Relaxed structures from a DFT study of Mg on Si's site next to Si on C's site in SiC (P63mc)

They can include metastable forms and reference structures, such as a clean host or a free molecule. Learned potentials proposed many of the starting structures, and made any amorphous part.

A periodic cell (C199MgSi200, charge +3, net moment 1 μB), relaxed in r2SCAN:
400
Lattice="15.3893 0 0 -7.6947 13.3275 0 0 0 20.1545" pbc="T T T"
Si 3.078 -0.001 0.003
Si 6.158 -0.001 0.003
Si 9.237 0 0.001
Si 12.308 0 0.001
Si 15.386 -0.001 0.003
Si -1.542 2.668 0.001
Si 1.539 2.667 0
Si 4.616 2.667 0
Si 7.697 2.668 0.001
Si 10.772 2.668 0
Si -3.078 5.332 -0.001
Si 9.233 5.332 -0.001
Si -1.537 7.994 0
Si 7.692 7.994 0
Si 10.772 7.994 0.003
Si -3.076 10.66 0.004
Si 0.004 10.659 -0.001
Si 3.078 10.661 -0.002
Si 6.151 10.659 -0.001
Si 9.231 10.66 0.004
C 0 0 1.895
C 3.078 0.001 1.897
C 6.156 0 1.895
C 9.235 0.001 1.889
C 12.309 0.001 1.889
C -1.541 2.668 1.889
C 1.54 2.666 1.893
C 4.616 2.666 1.893
C 7.696 2.668 1.889
C 10.772 2.667 1.889
C -3.078 5.333 1.889
C -0.001 5.332 1.886
C 3.078 5.333 1.884
C 6.156 5.332 1.886
C 9.233 5.333 1.889
C -4.617 7.996 1.891
C -1.538 7.996 1.888
C 1.539 7.996 1.887
C 4.616 7.996 1.887
C 7.693 7.996 1.888
C -6.157 10.664 1.896
C -3.077 10.664 1.896
C 0.002 10.66 1.887
C 3.078 10.661 1.887
C 6.153 10.66 1.887
Si -0.005 1.781 2.51
Si 3.078 1.778 2.513
Si 6.16 1.781 2.51
Si 9.235 1.778 2.515
Si 12.309 1.778 2.515
Si -1.54 4.445 2.515
Si 1.538 4.449 2.509
Si 4.617 4.449 2.509
Si 7.695 4.445 2.515
Si 10.772 4.444 2.516
Si -3.077 7.108 2.516
Si 0.001 7.109 2.514
Si 3.078 7.109 2.513
Si 6.154 7.109 2.514
Si 9.232 7.108 2.516
Si -4.617 9.77 2.513
Si -1.534 9.771 2.511
Si 1.541 9.771 2.514
Si 4.614 9.771 2.514
Si 7.689 9.771 2.511
Si -6.156 12.441 2.515
Si -3.078 12.441 2.515
Si 0.006 12.436 2.509
Si 3.078 12.437 2.515
Si 6.149 12.436 2.509
C -0.005 1.781 4.408
C 3.078 1.779 4.43
C 6.16 1.781 4.408
C 9.235 1.778 4.413
C 12.31 1.778 4.413
C -1.54 4.446 4.413
C 7.695 4.446 4.413
C 10.772 4.445 4.414
C 1.538 4.451 4.405
C 4.617 4.451 4.405
C -3.077 7.11 4.414
C 0.001 7.11 4.412
C 3.078 7.11 4.411
C 6.154 7.11 4.412
C 9.233 7.11 4.414
C -4.617 9.773 4.412
C -1.533 9.772 4.408
C 1.541 9.772 4.411
C 4.614 9.772 4.411
C 7.688 9.772 4.408
C -6.154 12.444 4.433
C -3.08 12.444 4.433
C 0.008 12.435 4.404
C 3.078 12.437 4.411
C 6.147 12.435 4.404
Si 3.078 0.007 5.01
Si 6.178 0.002 5.004
Si 9.239 0.001 5.027
Si 12.305 0.001 5.027
Si 15.367 0.002 5.004
Si 1.527 2.684 5.007
Si 4.628 2.684 5.007
Si 7.702 2.672 5.029
Si 10.772 2.669 5.032
Si 13.843 2.672 5.029
Si -3.08 5.333 5.033
Si -0.003 5.336 5.029
Si 3.078 5.337 5.027
Si 6.159 5.336 5.029
Si 9.235 5.333 5.033
Si -1.537 7.994 5.029
Si 1.54 7.997 5.032
Si 4.615 7.997 5.032
Si 7.692 7.994 5.029
Si 10.772 7.992 5.029
Si -3.069 10.649 5.009
Si 9.224 10.649 5.009
Si 0.008 10.659 5.026
Si 3.078 10.661 5.031
Si 6.148 10.659 5.026
C 9.242 -0.001 6.921
C 12.302 -0.001 6.921
C 1.527 2.697 6.899
C 4.628 2.697 6.899
C 7.699 2.671 6.924
C 10.772 2.669 6.925
C 13.845 2.671 6.924
C -3.079 5.336 6.927
C -0.002 5.339 6.923
C 3.078 5.333 6.921
C 6.157 5.339 6.923
C 9.234 5.336 6.927
C -4.617 7.998 6.926
C -1.534 7.996 6.924
C 1.54 7.996 6.924
C 4.615 7.996 6.924
C 7.689 7.996 6.924
C -3.057 10.647 6.906
C 9.213 10.647 6.906
C 0.007 10.66 6.92
C 3.078 10.66 6.924
C 6.149 10.66 6.92
C -1.499 13.321 6.895
C 7.655 13.321 6.895
C 3.078 0.011 7.047
Si 7.728 0.898 7.549
Si 13.817 0.898 7.549
Si 1.399 0.963 7.472
Si 4.756 0.963 7.472
Si 3.078 3.568 7.545
Si -3.069 8.863 7.547
Si 9.224 8.863 7.547
Si -4.617 11.428 7.471
Si -1.516 11.546 7.538
Si 7.672 11.546 7.538
Si 10.772 0.895 7.551
Si -0.02 3.576 7.552
Si 6.175 3.576 7.552
Si 9.239 3.561 7.555
Si 12.305 3.561 7.555
Si -1.54 6.221 7.554
Si 1.538 6.223 7.554
Si 4.617 6.223 7.554
Si 7.695 6.221 7.554
Si 10.772 6.218 7.556
Si 0.006 8.882 7.553
Si 3.078 8.885 7.554
Si 6.149 8.882 7.553
Si 1.546 11.551 7.552
Si 4.609 11.551 7.552
Si 3.078 0.059 9.008
C 1.502 0.895 9.398
C 4.653 0.895 9.398
C 7.703 0.893 9.447
C 10.772 0.897 9.447
C 13.842 0.893 9.447
C 3.078 3.544 9.443
C -3.075 8.886 9.45
C 9.231 8.886 9.45
C -4.617 11.543 9.397
C -1.523 11.553 9.439
C 7.679 11.553 9.439
C 0.001 3.551 9.451
C 6.154 3.551 9.451
C 9.234 3.561 9.452
C 12.31 3.561 9.452
C -1.538 6.221 9.452
C 1.54 6.215 9.451
C 4.615 6.215 9.451
C 7.693 6.221 9.452
C 10.772 6.229 9.455
C 0.004 8.885 9.451
C 3.078 8.884 9.452
C 6.151 8.885 9.451
C 1.544 11.554 9.45
C 4.611 11.554 9.45
Si -3.027 10.645 10.041
Si 9.182 10.645 10.041
Si 9.246 0.002 10.075
Si 12.298 0.002 10.075
Si 1.541 2.673 10.067
Si 4.614 2.673 10.067
Si 7.702 2.673 10.077
Si 10.772 2.673 10.077
Si 13.843 2.673 10.077
Si -3.079 5.337 10.078
Si 0.001 5.332 10.076
Si 3.078 5.332 10.073
Si 6.154 5.332 10.076
Si 9.234 5.337 10.078
Si -4.617 7.999 10.081
Si -1.527 7.991 10.075
Si 1.544 7.992 10.076
Si 4.612 7.992 10.076
Si 7.683 7.991 10.075
Si 0.022 10.656 10.075
Si 3.078 10.659 10.077
Si 6.133 10.656 10.075
Si -1.504 13.318 10.066
Si 7.659 13.318 10.066
Mg -4.617 12.615 11.263
C 6.258 0.021 11.96
C 9.261 0.008 11.962
C 12.283 0.008 11.962
C 15.287 0.021 11.959
C 1.536 2.622 11.954
C 4.619 2.622 11.954
C 7.707 2.677 11.965
C 10.772 2.677 11.965
C 13.838 2.677 11.965
C -3.081 5.345 11.966
C 0 5.322 11.964
C 3.078 5.312 11.961
C 6.155 5.322 11.964
C 9.236 5.345 11.966
C -4.617 8.024 11.969
C -1.539 8 11.963
C 1.542 7.988 11.964
C 4.614 7.988 11.964
C 7.694 8 11.963
C -6.148 10.71 11.955
C -3.086 10.71 11.955
C 0.011 10.664 11.965
C 3.078 10.659 11.966
C 6.144 10.664 11.965
Si -0.036 1.789 12.609
Si 3.077 1.783 12.639
Si 6.191 1.789 12.609
Si 9.245 1.785 12.602
Si 12.3 1.785 12.602
Si 1.541 4.435 12.602
Si 4.614 4.435 12.602
Si -1.548 4.451 12.601
Si 7.703 4.451 12.601
Si 10.772 4.452 12.601
Si -3.079 7.115 12.603
Si 0.007 7.103 12.602
Si 3.078 7.097 12.599
Si 6.148 7.103 12.602
Si 9.234 7.115 12.603
Si -4.617 9.783 12.626
Si -1.513 9.768 12.604
Si 1.548 9.762 12.602
Si 4.607 9.762 12.602
Si 7.668 9.768 12.604
Si 0.071 12.437 12.607
Si 3.078 12.435 12.604
Si 6.084 12.437 12.607
Si -6.444 12.416 12.768
Si -2.79 12.416 12.768
C -0.009 1.773 14.499
C 3.078 1.757 14.5
C 6.164 1.773 14.499
C 9.237 1.778 14.494
C 12.308 1.778 14.494
C -1.542 4.444 14.493
C 1.539 4.429 14.49
C 4.616 4.429 14.49
C 7.697 4.444 14.493
C 10.772 4.446 14.493
C -3.079 7.113 14.494
C 0.001 7.103 14.492
C 3.078 7.098 14.491
C 6.154 7.103 14.492
C 9.234 7.113 14.494
C -4.617 9.788 14.506
C -1.538 9.774 14.492
C 1.54 9.768 14.493
C 4.615 9.768 14.493
C 7.693 9.774 14.492
C 0.012 12.439 14.499
C 3.078 12.436 14.496
C 6.143 12.439 14.499
C -6.192 12.434 14.575
C -3.042 12.434 14.575
Si 9.244 0.004 15.128
Si 12.3 0.004 15.128
Si 1.526 2.66 15.127
Si 4.629 2.66 15.127
Si 7.705 2.671 15.125
Si 10.772 2.671 15.122
Si 13.839 2.671 15.125
Si -3.08 5.333 15.121
Si -0.002 5.326 15.119
Si 3.078 5.323 15.12
Si 6.157 5.326 15.119
Si 9.236 5.333 15.121
Si -1.536 7.989 15.122
Si 1.541 7.99 15.12
Si 4.614 7.99 15.12
Si 7.692 7.989 15.122
Si 10.772 7.993 15.127
Si 0.009 10.659 15.126
Si 3.078 10.659 15.122
Si 6.146 10.659 15.126
Si -4.617 13.321 15.144
Si 6.197 0.015 15.169
Si 15.348 0.015 15.169
Si -3.067 10.64 15.157
Si 9.222 10.64 15.157
C 6.167 0.003 17.034
C 9.236 0.001 17.011
C 12.309 0.001 17.011
C 15.377 0.003 17.034
C 1.539 2.659 17.008
C 4.616 2.659 17.008
C 7.697 2.666 17.009
C 10.772 2.668 17.007
C 13.848 2.666 17.009
C -3.078 5.333 17.006
C 0.001 5.327 17.004
C 3.078 5.325 17.003
C 6.154 5.327 17.004
C 9.234 5.333 17.006
C -4.617 7.998 17.01
C -1.538 7.996 17.006
C 1.54 7.993 17.004
C 4.615 7.993 17.004
C 7.693 7.996 17.006
C -3.076 10.656 17.027
C 0.001 10.66 17.008
C 3.078 10.66 17.006
C 6.154 10.66 17.008
C 9.231 10.656 17.027
C -4.617 13.321 17.017
Si 1.536 0.888 17.65
Si 4.619 0.888 17.65
Si 10.772 0.892 17.642
Si -0.002 3.553 17.64
Si 3.078 3.552 17.639
Si 6.158 3.553 17.64
Si 9.235 3.557 17.64
Si 12.309 3.557 17.64
Si -1.538 6.217 17.637
Si 1.539 6.217 17.636
Si 4.616 6.217 17.636
Si 7.693 6.217 17.637
Si 10.772 6.218 17.64
Si -3.076 8.876 17.649
Si 0.002 8.881 17.639
Si 3.078 8.883 17.637
Si 6.153 8.881 17.639
Si 9.231 8.876 17.649
Si 1.542 11.55 17.64
Si 4.613 11.55 17.64
Si 7.705 0.894 17.654
Si 13.839 0.894 17.654
Si -4.617 11.543 17.654
Si -1.532 11.547 17.651
Si 7.687 11.547 17.651
C 1.539 0.887 19.539
C 4.616 0.887 19.539
C 7.697 0.89 19.542
C 10.772 0.891 19.534
C 13.847 0.89 19.542
C 0 3.553 19.533
C 3.078 3.552 19.531
C 6.155 3.553 19.533
C 9.234 3.556 19.532
C 12.311 3.556 19.532
C -1.539 6.219 19.53
C 1.539 6.218 19.529
C 4.616 6.218 19.529
C 7.694 6.219 19.53
C 10.772 6.22 19.532
C -3.078 8.883 19.539
C 0 8.884 19.531
C 3.078 8.884 19.53
C 6.155 8.884 19.531
C 9.233 8.883 19.539
C -4.617 11.549 19.542
C -1.537 11.549 19.539
C 7.693 11.549 19.539
C 1.539 11.551 19.532
C 4.616 11.551 19.532
Si 3.078 5.332 20.15
Si 0 5.332 20.151
Si 6.155 5.332 20.151
Si 1.54 7.995 20.152
Si 4.615 7.995 20.152

A periodic cell (C199MgSi200), relaxed in r2SCAN:
400
Lattice="15.3893 0 0 -7.6947 13.3275 0 0 0 20.1545" pbc="T T T"
Si 0.001 0 -0.001
Si 3.078 0 -0.002
Si 6.154 0 -0.001
Si 9.233 0 0
Si 12.311 0.001 0
Si -1.539 2.666 0
Si 1.54 2.664 -0.001
Si 4.615 2.664 -0.001
Si 7.695 2.666 0
Si 10.772 2.666 0.001
Si -3.079 5.331 0.001
Si -0.001 5.331 0
Si 3.078 5.332 -0.001
Si 6.156 5.331 0
Si 9.234 5.331 0.001
Si -4.617 7.996 0
Si -1.539 7.996 0
Si 1.539 7.997 0
Si 4.616 7.997 0
Si 7.695 7.996 0
Si -6.156 10.664 -0.001
Si -3.079 10.664 -0.001
Si 0 10.662 -0.001
Si 3.078 10.662 0
Si 6.155 10.662 -0.001
C 0.002 0 1.89
C 3.078 0 1.891
C 6.153 0 1.89
C 9.233 0.001 1.887
C 12.311 0.001 1.887
C -1.539 2.666 1.888
C 1.54 2.664 1.89
C 4.615 2.664 1.89
C 7.695 2.666 1.888
C 10.772 2.666 1.889
C -3.078 5.331 1.889
C -0.001 5.331 1.887
C 3.078 5.332 1.886
C 6.156 5.331 1.887
C 9.234 5.331 1.889
C -4.617 7.996 1.888
C -1.539 7.996 1.887
C 1.539 7.997 1.888
C 4.616 7.997 1.888
C 7.695 7.996 1.887
C -6.156 10.664 1.89
C -3.079 10.664 1.89
C 0 10.662 1.886
C 3.078 10.662 1.888
C 6.155 10.662 1.886
Si -0.001 1.778 2.518
Si 3.078 1.774 2.526
Si 6.156 1.778 2.518
Si 9.234 1.777 2.519
Si 12.311 1.777 2.519
Si -1.539 4.443 2.519
Si 1.539 4.444 2.516
Si 4.616 4.444 2.516
Si 7.695 4.443 2.519
Si 10.772 4.443 2.52
Si -3.078 7.108 2.519
Si 0 7.109 2.517
Si 3.078 7.109 2.518
Si 6.155 7.109 2.517
Si 9.233 7.108 2.519
Si -4.617 9.773 2.518
Si -1.538 9.773 2.516
Si 1.539 9.773 2.518
Si 4.616 9.773 2.518
Si 7.693 9.773 2.516
Si -6.153 12.441 2.526
Si -3.081 12.441 2.526
Si 0.001 12.438 2.516
Si 3.078 12.439 2.517
Si 6.154 12.438 2.516
C -0.002 1.778 4.413
C 3.078 1.774 4.429
C 6.157 1.778 4.413
C 9.234 1.777 4.414
C 12.311 1.777 4.414
C -1.539 4.443 4.414
C 1.539 4.447 4.408
C 4.616 4.447 4.408
C 7.694 4.443 4.414
C 10.772 4.443 4.414
C -3.078 7.108 4.414
C 0.001 7.109 4.41
C 3.078 7.109 4.413
C 6.154 7.109 4.41
C 9.233 7.108 4.414
C -4.617 9.772 4.413
C -1.535 9.772 4.408
C 1.54 9.773 4.413
C 4.616 9.773 4.413
C 7.69 9.772 4.408
C -6.153 12.441 4.429
C -3.081 12.441 4.429
C 0.003 12.437 4.408
C 3.078 12.438 4.41
C 6.152 12.437 4.408
Si 6.165 -0.001 5.031
Si 9.236 -0.001 5.034
Si 12.309 -0.001 5.034
Si 15.38 -0.001 5.031
Si -1.541 2.667 5.038
Si 1.535 2.674 5.031
Si 4.62 2.674 5.031
Si 7.696 2.667 5.038
Si 10.772 2.666 5.037
Si -3.078 5.331 5.037
Si 0 5.334 5.034
Si 3.078 5.334 5.036
Si 6.156 5.334 5.034
Si 9.233 5.331 5.037
Si -4.617 7.995 5.038
Si -1.537 7.995 5.034
Si 1.539 7.997 5.037
Si 4.616 7.997 5.037
Si 7.692 7.995 5.034
Si -3.072 10.655 5.031
Si 0.002 10.661 5.036
Si 3.078 10.662 5.036
Si 6.153 10.661 5.036
Si 9.228 10.655 5.031
Si 3.078 0 5.075
C 1.53 2.691 6.914
C 4.625 2.691 6.913
C 7.697 2.667 6.927
C 10.772 2.666 6.925
C 13.847 2.667 6.927
C -3.078 5.331 6.925
C -0.001 5.339 6.921
C 3.078 5.334 6.925
C 6.156 5.339 6.921
C 9.233 5.331 6.925
C -1.533 7.992 6.921
C 1.54 7.997 6.925
C 4.615 7.997 6.925
C 7.688 7.992 6.921
C 10.772 7.993 6.927
C -3.061 10.642 6.913
C 9.216 10.642 6.913
C 0.002 10.661 6.925
C 3.078 10.661 6.925
C 6.153 10.661 6.925
C -1.513 13.323 6.913
C 1.546 13.325 6.921
C 4.61 13.325 6.921
C 7.668 13.323 6.914
C 3.078 0 7.007
Si 1.451 0.939 7.546
Si 4.705 0.94 7.546
Si -4.617 11.449 7.546
Si 7.715 0.89 7.561
Si 10.772 0.888 7.556
Si 13.829 0.89 7.561
Si -0.012 3.572 7.561
Si 3.078 3.561 7.56
Si 6.167 3.572 7.561
Si 9.236 3.556 7.558
Si 12.309 3.556 7.558
Si -1.539 6.22 7.556
Si 1.538 6.222 7.558
Si 4.617 6.222 7.558
Si 7.694 6.22 7.556
Si 10.772 6.217 7.558
Si -3.069 8.866 7.561
Si 0.002 8.883 7.558
Si 3.078 8.885 7.557
Si 6.153 8.883 7.558
Si 9.224 8.866 7.561
Si -1.534 11.548 7.56
Si 1.541 11.55 7.558
Si 4.614 11.55 7.558
Si 7.689 11.547 7.56
Mg 3.078 0 9.265
C 10.772 0.891 9.449
C 1.332 1.008 9.428
C 4.823 1.008 9.428
C -1.541 6.219 9.449
C 7.696 6.219 9.449
C -4.617 11.312 9.428
C 7.744 0.889 9.452
C 13.801 0.889 9.452
C -0.025 3.597 9.452
C 3.078 3.556 9.456
C 6.181 3.597 9.452
C 9.239 3.557 9.452
C 12.306 3.557 9.452
C 1.538 6.224 9.454
C 4.617 6.224 9.454
C 10.772 6.213 9.452
C -3.054 8.842 9.452
C 9.209 8.842 9.452
C 0.003 8.882 9.454
C 3.078 8.885 9.454
C 6.152 8.882 9.454
C -1.538 11.55 9.456
C 1.543 11.549 9.454
C 4.613 11.549 9.454
C 7.693 11.55 9.456
Si 6.207 0.012 10.075
Si 9.254 0 10.077
Si 12.291 0 10.077
Si 15.338 0.012 10.075
Si 1.503 2.704 10.075
Si 4.653 2.704 10.075
Si 7.703 2.671 10.072
Si 10.772 2.667 10.074
Si 13.842 2.671 10.072
Si -3.079 5.331 10.074
Si -0.011 5.349 10.077
Si 3.078 5.335 10.077
Si 6.166 5.349 10.077
Si 9.234 5.331 10.074
Si -1.529 7.979 10.077
Si 1.541 7.998 10.077
Si 4.614 7.998 10.078
Si 7.684 7.979 10.077
Si 10.772 7.987 10.072
Si -3.063 10.612 10.075
Si 9.218 10.612 10.075
Si 0.003 10.66 10.077
Si 3.078 10.66 10.078
Si 6.152 10.66 10.077
Si 3.077 0 11.712
C 6.252 0.002 11.967
C 9.261 0 11.967
C 12.284 0 11.967
C 15.292 0.002 11.967
C 1.489 2.748 11.967
C 4.666 2.748 11.967
C 7.703 2.67 11.965
C 10.772 2.668 11.965
C 13.842 2.67 11.965
C 3.078 5.345 11.97
C 9.235 5.33 11.965
C 12.309 5.33 11.965
C -0.014 5.355 11.967
C 6.169 5.355 11.967
C -1.526 7.973 11.967
C 1.54 7.997 11.969
C 4.615 7.997 11.969
C 7.681 7.973 11.967
C 10.772 7.987 11.965
C -3.031 10.578 11.967
C 9.187 10.578 11.967
C 0.011 10.655 11.97
C 3.078 10.661 11.969
C 6.144 10.655 11.97
Si -0.014 1.785 12.599
Si 6.169 1.785 12.599
Si 9.239 1.778 12.595
Si 12.305 1.778 12.595
Si 3.078 2.011 12.601
Si -1.543 4.448 12.595
Si 7.698 4.448 12.595
Si 10.772 4.443 12.594
Si 1.514 4.491 12.6
Si 4.641 4.491 12.6
Si -3.076 7.103 12.595
Si 0.001 7.109 12.602
Si 3.078 7.116 12.598
Si 6.154 7.109 12.602
Si 9.231 7.103 12.595
Si -1.51 9.728 12.6
Si 7.665 9.728 12.6
Si -4.617 9.758 12.599
Si 1.545 9.77 12.598
Si 4.61 9.77 12.598
Si -6.358 12.323 12.601
Si -2.876 12.323 12.601
Si 0.054 12.437 12.6
Si 3.078 12.437 12.602
Si 6.102 12.437 12.6
C -0.002 1.778 14.495
C 3.078 1.8 14.491
C 6.157 1.778 14.495
C 9.234 1.777 14.494
C 12.31 1.777 14.494
C -1.539 4.444 14.494
C 7.694 4.444 14.494
C 10.772 4.443 14.492
C 1.536 4.455 14.497
C 4.62 4.455 14.497
C -3.077 7.107 14.493
C 0.001 7.109 14.498
C 3.078 7.112 14.495
C 6.154 7.109 14.498
C 9.232 7.107 14.494
C -4.617 9.772 14.495
C -1.53 9.765 14.497
C 1.542 9.772 14.495
C 4.614 9.772 14.495
C 7.686 9.765 14.497
C -6.176 12.428 14.491
C -3.059 12.428 14.491
C 0.012 12.436 14.497
C 3.078 12.437 14.498
C 6.143 12.436 14.497
Si 3.078 0 15.072
Si 6.17 0.002 15.118
Si 9.238 0.001 15.121
Si 12.306 0.001 15.121
Si 15.374 0.002 15.118
Si 1.53 2.678 15.118
Si 4.625 2.678 15.118
Si 7.697 2.667 15.116
Si 10.772 2.666 15.116
Si 13.847 2.667 15.116
Si -3.079 5.331 15.116
Si -0.003 5.335 15.121
Si 3.078 5.338 15.12
Si 6.158 5.335 15.121
Si 9.234 5.331 15.116
Si -1.537 7.992 15.121
Si 1.54 7.997 15.119
Si 4.616 7.997 15.119
Si 7.692 7.992 15.121
Si 10.772 7.993 15.116
Si -3.072 10.649 15.118
Si 9.227 10.649 15.118
Si 0.005 10.659 15.12
Si 3.078 10.661 15.119
Si 6.15 10.659 15.12
C 3.078 0 16.977
C 6.158 0 17.005
C 9.235 0.001 17.009
C 12.31 0.001 17.009
C 15.387 0 17.005
C -1.54 2.666 17.006
C 1.538 2.668 17.005
C 4.617 2.668 17.005
C 7.695 2.666 17.006
C 10.772 2.666 17.006
C -3.079 5.331 17.006
C -0.002 5.332 17.009
C 3.078 5.333 17.008
C 6.157 5.332 17.009
C 9.234 5.331 17.006
C -4.617 7.996 17.006
C -1.54 7.995 17.009
C 1.539 7.997 17.008
C 4.616 7.997 17.008
C 7.695 7.995 17.009
C -3.077 10.661 17.005
C 0.001 10.661 17.008
C 3.078 10.662 17.008
C 6.154 10.661 17.008
C 9.232 10.661 17.005
Si 1.541 0.888 17.627
Si 4.615 0.888 17.627
Si 7.696 0.89 17.638
Si 10.772 0.89 17.639
Si 13.849 0.89 17.638
Si -0.002 3.555 17.638
Si 3.078 3.556 17.636
Si 6.157 3.555 17.638
Si 9.234 3.555 17.636
Si 12.31 3.555 17.636
Si -1.541 6.219 17.639
Si 1.538 6.22 17.638
Si 4.617 6.22 17.638
Si 7.696 6.219 17.639
Si 10.772 6.219 17.636
Si -3.078 8.883 17.638
Si 0 8.884 17.638
Si 3.078 8.885 17.638
Si 6.155 8.884 17.638
Si 9.234 8.883 17.638
Si -1.538 11.55 17.636
Si 7.693 11.55 17.636
Si -4.617 11.553 17.627
Si 1.539 11.551 17.638
Si 4.616 11.551 17.638
C 1.541 0.888 19.526
C 4.615 0.888 19.526
C 7.693 0.889 19.533
C 10.772 0.89 19.533
C 13.851 0.889 19.533
C 0 3.553 19.533
C 3.078 3.554 19.531
C 6.155 3.553 19.533
C 9.233 3.554 19.532
C 12.311 3.554 19.532
C -1.54 6.219 19.533
C 1.538 6.22 19.532
C 4.617 6.22 19.532
C 7.695 6.219 19.533
C 10.772 6.22 19.532
C -3.079 8.886 19.533
C 0 8.885 19.532
C 3.078 8.885 19.532
C 6.156 8.885 19.532
C 9.234 8.886 19.533
C -4.617 11.553 19.526
C -1.539 11.551 19.531
C 1.539 11.551 19.532
C 4.616 11.551 19.532
C 7.694 11.551 19.531
